Calculated properties

| Formula | Space group | System | Method | ΔEf [eV/atom] |
|---|---|---|---|---|
| Li₅Zn₂Ge₂ | P-3m1 | spin polarisation off | r2SCAN | -0.37 |
| L21 DyAu₂In | - | - | PBE | -0.72 |